Simulation summary

optB88-vdW gives Yb2Ag3RuSi4 [No. 21] (remark: doubtful: it includes the strain energy of another functional's geometry) an enthalpy of mixing ΔH_mix from the I4/mmm end members YbRu2Si2 and YbAg2Si2 of 49.66 meV atom⁻¹.